DFT results

## wurtzite AlN (P63mc), point defect C_N, charge +2, spin 1/2, about Cs symmetry, nucleus: Al with 4 N at 1.88 to 1.91 Å, 4.96 Å from the atom with the most spin, mean of 2 alike
DD-PBE0 on HSE06 geometries results
remark: this charge is never the stable one; the ground state is unsure; the isotropic part lacks core polarization
isotropic ²⁷Al hyperfine coupling a: 6.48 MHz
axial ²⁷Al hyperfine coupling b (A∥ = a + 2b): 1.21 MHz

## α-Al2O3 (R-3c), nearest-neighbor Va_Al–N_O pair, charge -1, spin 1/2, about C1 symmetry, nucleus: Al with 5 O at 1.82 to 2.02 Å and 1 N at 2.00 Å, 2.0 Å from the atom with the most spin
PBEsol on HSE06 geometries results
remark: the isotropic part lacks core polarization
isotropic ²⁷Al hyperfine coupling a: -18.4 MHz
axial ²⁷Al hyperfine coupling b (A∥ = a + 2b): 1.50 MHz